Crystal & Symmetry & Case & Theory & Remark & Result & measured \\
\hline
InAgTi2O6 & I-42m & - & MS2 & doubtful: it includes the strain energy of another functional's geometry & formation energy -2.24 eV per atom & - \\
Ta2O5 & Pmmn & (100) biaxial strain, ε = +1% & PBEsol0 & - & theoretical bandgap 4.43 eV & unstrained Ta2O5 (phase not stated): band gap 4.0 eV (approximate) \\
Cu2CdMnCl6 & R3 & - & PBEsol & - & mean atomic volume 22.0 A^3/atom & - \\
K2Au2Zr2PN3 & Fmm2 & - & PBE & - & mean atomic volume 25.1 A^3/atom & - \\
Fe4Co3Ni & Cmmm & -1.5% strain applied along the [010] axis & PBE & - & mean atomic volume 11.5 A^3/atom & - \\
K2PdO2 & Immm & - & PBEsol+U & - & theoretical bandgap 1.35 eV & - \\
In2NSb & P3m1 & - & PBEsol & - & mean atomic volume 22.6 A^3/atom & - \\
TeMoO6 & P4/mmm & under an applied pressure of 20 GPa & PBE & - & theoretical minimum direct band gap 1.939 eV & - \\
trigonal GeSb4Te7 & - & (0001) biaxial strain, ε = -1% & rVV10 & - & mean atomic volume 32.8 A^3/atom & - \\
Al2NiAg & R3m & - & MACE-MPA-0 (machine-learned potential) & without LO-TO splitting & highest phonon wavenumber at q = 0 (without LO–TO splitting) 305 1/cm & - \\
CaCrO4 & I41/amd & +0.75% biaxial strain in the (001) plane & revPBE & - & theoretical minimum direct band gap 2.353 eV & - \\
Ta5P6 & P63/mcm & - & LDA & doubtful: it includes the strain energy of another functional's geometry & formation energy -0.62 eV per atom & - \\
Pb2SnTiO6 & P4mm & - & PBEsol & - & conduction-band effective mass 0.52 m_0 & - \\
marcasite-type FeSe2 & Pnnm & +2.4% uniaxial strain along [010] & PET-OMat-S (machine-learned potential) & - & energy relative to the unstrained structure 7.351 meV/atom; σ_uniaxial (tensile > 0) 5.916 GPa & - \\
Sb2Se2Te & R-3m & (0001) biaxial strain, ε = +2% & GW (G0W0@PBE) & - & theoretical bandgap 0.27 eV & - \\
La2RuAlO6 & P4/mmm & under an applied pressure of 16 GPa & PBE & - & density of states within about 0.2 eV of the Fermi energy 0.327 states/eV per atom & - \\